First-principles data

With DFT-r2SCAN, we obtain for LiLa2Ni4Si3 in P-4m2 a mean Bader charge (Li) of 0.83 e, a mean Bader charge (La) of 1.48 e, a mean Bader charge (Ni) of -0.68 e and a mean Bader charge (Si) of -0.36 e.
With r2SCAN+U, we obtain for Bi3MnO7 in Pm a mean Bader charge (Bi) of 2.07 e, a mean Bader charge (Mn) of 2.02 e and a mean Bader charge (O) of -1.18 e.
With DFT-r2SCAN, we obtain for CuZn4 in Cm a mean Bader charge (Cu) of -0.25 e and a mean Bader charge (Zn) of 0.06 e.
Calculations on Ti3PtAl2C in Fd-3m with DFT-r2SCAN yield a mean Bader charge (Ti) of 1.40 e, a mean Bader charge (Pt) of -4.12 e, a mean Bader charge (Al) of 1.06 e and a mean Bader charge (C) of -2.18 e.
Calculations on Zn2OF2 in Ibam with DFT-r2SCAN yield a mean Bader charge (Zn) of 1.41 e, a mean Bader charge (O) of -1.26 e and a mean Bader charge (F) of -0.78 e.
Calculations on CaPd4P2 in Cmmm with DFT-r2SCAN yield a mean Bader charge (Ca) of 1.43 e, a mean Bader charge (Pd) of -0.21 e and a mean Bader charge (P) of -0.30 e.
With DFT-r2SCAN, we obtain for Ba2MgAg in Cmcm a mean Bader charge (Ba) of 0.93 e, a mean Bader charge (Mg) of 0.07 e and a mean Bader charge (Ag) of -1.93 e.
Calculations on Ag2Mn3O8 in C2/m with r2SCAN+U yield a mean Bader charge (Ag) of 1.03 e, a mean Bader charge (Mn) of 1.99 e and a mean Bader charge (O) of -1.00 e.
Calculations on CaHfZn17 in R3m with DFT-r2SCAN yield a mean Bader charge (Ca) of 1.34 e, a mean Bader charge (Hf) of 1.46 e and a mean Bader charge (Zn) of -0.16 e.
With r2SCAN+U, we obtain for Tl5Ce2F12 in C2/m a mean Bader charge (Tl) of 0.87 e, a mean Bader charge (Ce) of 2.55 e and a mean Bader charge (F) of -0.79 e.
Calculations on TaRuAs in F-43m with DFT-r2SCAN yield a mean Bader charge (Ta) of 1.44 e, a mean Bader charge (Ru) of -0.89 e and a mean Bader charge (As) of -0.55 e.
With r2SCAN+rVV10, we obtain for BaIn3Bi in I4mm a mean Bader charge (Ba) of 1.28 e, a mean Bader charge (In) of -0.16 e and a mean Bader charge (Bi) of -0.81 e.
With DFT-r2SCAN, we obtain for Tb4RhIn in F-43m a mean Bader charge (Tb) of 0.97 e, a mean Bader charge (Rh) of -2.37 e and a mean Bader charge (In) of -1.47 e.
With DFT-r2SCAN, we obtain for Mo3Rh2Ir3 in Immm a mean Bader charge (Mo) of 0.94 e, a mean Bader charge (Rh) of -0.30 e and a mean Bader charge (Ir) of -0.73 e.
Calculations on C15H12AgF3N4O3S in P-1 with r2SCAN+rVV10 yield a mean Bader charge (Ag) of 0.70 e, a mean Bader charge (C) of 0.31 e, a mean Bader charge (O) of -1.40 e, a mean Bader charge (N) of -1.29 e, a mean Bader charge (H) of 0.21 e and a mean Bader charge (S) of 3.48 e.
With DFT-r2SCAN, we obtain for Y4CPS2 in P2/m a mean Bader charge (Y) of 1.84 e, a mean Bader charge (C) of -2.32 e, a mean Bader charge (P) of -1.96 e and a mean Bader charge (S) of -1.53 e.